otherwise bare Si(001)-(2×1) strained +1.5% in plane, reaction Cl* + H* → HCl(g) (recombinative desorption) at the two atoms of one dimer (Si-Cl and Si-H), cell cross-section 2.44 nm² parallel to the surface by r²SCAN+rVV10 => ΔE_ZPE of the reaction, with the products at infinite separation -0.08 eV
Si0.5Ge0.5(100)-2×1 capped with one F per dimer atom, etch step F(g) → F (on the site's own Si), with the surface's Ge-Si (the named bond) parted (the first reaction of F• near the Si-Ge dimer bond of (*Ge)2(*GeF)SiF), reactant-state bonds at one Si centre: r(Si–F) = 1.59 Å, r(Si–Ge) = 2.38/2.39/2.46 Å, cell area = 1.22 nm² by r²SCAN+rVV10 (remark: one random arrangement of the alloy) => difference in zero-point vibrational energy between the product and the separated reactants 0.06 eV
α-quartz SiO2(0001) with 9.7 geminal silanols per nm², etch step (*O)Si(OH)3 + H2O(g) + NH3(g) → *OH + NH3(g) + Si(OH)4(g) (H2O breaking the last Si-O back bond, with NH3 as the proton's relay; once the site has reacted with 1 H2O), 1.44 nm² cell by r²SCAN+rVV10 (remark: other bonds change too) => vibrational zero-point energy of the separated products relative to that of the separated reactants 0.02 eV
aminated monoclinic HfO2(001) surface carrying 3.8 μ-NH2 and 3.8 μ-OH groups per nm², etch step HF(g) → F (on 1 Hf) + H (on 1 O) (HF splitting its H-F bond, starting over Hf and O), simulation cell with a 1.06 nm² cross-section parallel to the surface by r²SCAN+rVV10 (remark: the surface is metastable, as it has a lower form) => difference in zero-point vibrational energy between the product and the separated reactants 0.10 eV